Simulation summary

clean (0001) surface of ruthenium in comparison with amorphous SiO₂ bearing 4.1 OH per square nanometer, initial uptake of tricarbonyl(1,3-cyclohexadiene)ruthenium after the inhibitor butanal (100 Pa; a layer with a one-molecule gap in each cell wherever it stays), precursor gas at 10 Pa by transition-state theory on r2SCAN+rVV10 (no better than guessing on published processes) (remark: this method missed its lab check on sticking probabilities; first steps on ideal surfaces, not a film's selectivity; one patch of a glass that a learned potential made; the limits are for a further step that takes 1 s or no time; the slab has a lower form; this approach missed its lab check on selectivity; uptake on Ru(0001) may be too high; uptake on SiO2 may be too low) => log10 uptake-rate ratio, Ru(0001) over SiO₂, at 150 °C (lower bound) 0.7, log10 uptake-rate ratio, Ru(0001) over SiO₂, at 250 °C (lower bound) 0.1, log10 uptake-rate ratio, Ru(0001) over SiO₂, at 350 °C (lower bound) -0.3, upper bound on log10 of the uptake-rate ratio, Ru(0001) to SiO₂, at 150 °C 8.5, upper bound on log10 of the uptake-rate ratio, Ru(0001) to SiO₂, at 250 °C 8.8, upper bound on log10 of the uptake-rate ratio, Ru(0001) to SiO₂, at 350 °C 6.8